[r2SCAN] InGaAlAs3 (Pm): calculated bandgap energy = 0.94 eV
[PET-OMAD-S (machine-learned potential)] PtPdTe4 (P2_1/c): formation energy per atom = -0.27 eV atom⁻¹
[PET-OMat-S+D3(BJ) (machine-learned potential)] ZrTe5 (Cmcm): mean atomic volume = 32.0 Å³ per atom
[PBEsol] InAl2P3 (11-20) surface (P3m1), 7.9 Å film: EA = 4.29 eV
[LDA] TiVGe2Si2 (C2), (100) surface, 4.2 Å film: average DOS within approximately ±0.2 eV of the Fermi level = 0.590 states/eV per atom
[PBE] Al3N2P (P3m1), neutral aluminum-site vacancy (site 3 of 6), 36-atom cell: average DOS within approximately ±0.4 eV of the Fermi level = 0.175 states/eV per atom
[PBE+D3(BJ)] Zr2Sn2S7Se (P3m1): c13 = 11.98 GPa, c33 = 38.37 GPa, c44 = 9.18 GPa, polycrystalline Poisson's ratio ν (Hill average) = 0.248
[PBE] AlIn3O6 (R3), neutral Al vacancy, 40-atom cell: calculated largest eigenvalue gap in the neighborhood of the Fermi level = 1.601 eV, calculated energy gap between occupied and unoccupied states = 0.000 eV
[LDA] rutile SnO2 (100) surface (P4_2/mnm), 11.9 Å film (remark: doubtful: it includes the strain energy of another functional's geometry): specific surface energy = 1.62 J m⁻²
[MACE-MPA-0 (machine-learned potential)] In4Ga2P3Sb3 (Cm): formation energy per atom = -0.18 eV atom⁻¹
[LDA+U] FeNiHf2O6 (R3), gallium-for-hafnium substitution (site 1 of 2), 25% Ga (remark: doubtful: the moment doesn't fit the electron count, so bands are partly filled on this k-mesh): net spin magnetization integrated over the cell = 11.17 μB, largest on-site spin moment = 3.661 μB
[PBE0@PBE] zinc-blende CdTe (F-43m), (110) surface, 4.7 Å film: calculated bandgap energy = 3.36 eV; vs measured: bulk CdTe (β, F-43m): band gap 1.44 eV (300 K)